Simulation summary

formula & case & theory & remark & result \\
\hline
amorphous Ga2O3 & Ga atom (bonded to 4 O; 2.76 Å from the defect) at an O vacancy holding one H (charge -1; as H on metal; the missing O was bonded to 3 Ga; nearest metals Ga at 1.7 Å, Ga at 1.9 Å, Ga at 2.3 Å, Ga at 3.4 Å and Ga at 3.6 Å) & r²SCAN & not checked against measurements; a learned potential made the glass; metals trap two of the electrons, and in HSE06 such forms are almost never as stable as charge +1; without the cell's charged background, about 0.2 eV higher per unit of positive charge; with the core hole its sign may differ & initial-state Ga 1s binding-energy shift (relative to its element's mean in the defect-free film) 0.01 eV; initial-state Ga 1s binding-energy shift (relative to the same atom without the defect) 0.07 eV \\
non-crystalline In–Ga–Zn oxide with [In]:[Ga]:[Zn] = 1:3:2 & In atom (bonded to 5 O and 1 H; to 5 O without the defect; 1.79 Å from the defect) at an O vacancy holding two H (charge 0; as two H on metals; the missing O was bonded to 2 In, 1 Ga and 1 Zn; nearest metals In at 1.6 Å, Ga at 1.8 Å, Zn at 2.7 Å, In at 3.3 Å and Ga at 3.8 Å) & r²SCAN & such values missed their lab check, which had only other elements; a learned potential made the glass; the structure isn't a minimum in HSE06; includes a lasting rearrangement of the glass & quadrupole coupling C_Q of ¹¹⁵In 206 MHz; field-gradient asymmetry η 0.44 \\